Task: estimate the PET-MAD, in a cluster expansion on structures that the potential relaxed and DFT didn't result for HgCdTe2 (P-4m2) (pair: Cd Hg) (remark: not scaled to DFT).
Answer: antisite fraction at 1000 K (MLIP cluster expansion scaled to DFT) 50 % and DFT-scaled ordering energy (ML potential cluster expansion) 0.0 meV per atom

Q: What does DFT-r2SCAN give for the (201) face of IrSrP (P2_13)?
A: The vacuum work function is 3.50 eV.

Q: What does DFT-r2SCAN give for GaInCu2Te4 (I-4)?
A: The formation enthalpy is -0.35 eV/atom.

Task: estimate the DFT-r2SCAN result for ScRhO3 (Pnma).
Answer: degree of elongation of the equilibrium particle shape 1.01, ECS flatness 1.069, mean specific surface energy of the Wulff polyhedron 1.81 J/m^2 and formation energy at a particle size of 5 nm -2.202 eV/atom

Task: estimate the the study of doping limits (r2SCAN+rVV10, against HSE06's band edges) result for GaAgTeS (Cc).
Answer: n-type pinning energy below the CBM 0.62 eV and p-type pinning level E_pin − E_VBM -0.06 eV

Q: What does the study of a defect in DD-RSH-CAM (with r2SCAN's lattice and size correction) give for Ga on Ge's site in MgGeP2 (I-42d)?
A: The donor ionisation energy EC − ED calculated with DD-RSH-CAM is 1.95 eV, the acceptor charge transition level (CTL) of the defect above EV in DD-RSH-CAM is 0.29 eV and the DD-RSH-CAM depth of the defect's deepest level from the nearer band edge is 0.29 eV.

Task: estimate the r2SCAN+rVV10 result for SnHgAg2Te3S (Cm).
Answer: cell volume per atom 30.6 Å3/atom

Q: What does DFT-r2SCAN give for C6Te2F12 (P21/c)?
A: The cell volume per atom is 15.0 Å3/atom.

Q: What does r2SCAN+rVV10 give for MgAl(HAsO4)(AsO4)·2H2O (P21)?
A: The total magnetic moment per atom is 0.00 μ_B/atom.

Task: estimate the DFT-r2SCAN result for the (11-21) face of AlSiCN (P3m1) (remark: may be polar).
Answer: γ_surf 1.50 J/m^2

Task: estimate the BEEF-vdW, on RPBE's structures result for the (0001) face of Al2ScB6 (P6/mmm).
Answer: ΔE_ads of O* (DFT, BEEF-vdW) -2.38 eV

Task: estimate the DFT-r2SCAN result for Ga2NaKO4 (I-4).
Answer: total magnetic moment per atom 0.00 μ_B/atom

Task: estimate the DFT-r2SCAN result for NiGaAlO4 (Imma).
Answer: bulk modulus 220 GPa

Q: What does DFT-HSE06 give for AlSn16B7F56 (Cm)?
A: The calculated VBM–CBM gap is 5.14 eV.

Q: What does DFT-r2SCAN give for Ni2CoCa2As3 (Immm) (remark: the magnetic order is undecided)?
A: The maximum local magnetic moment is 0.78 μB, the magnetic polarization J is 0.06 T, the abs(P(EF)) is 1 % and the energy of the lowest non-ferromagnetic order relative to the ferromagnetic state is 0.0 meV per magnetic atom.

Q: What does r2SCAN+U give for NiY2F8 (C2/m) (remark: the magnetic order is undecided)?
A: The total magnetic moment per atom is 0.00 μ_B/atom.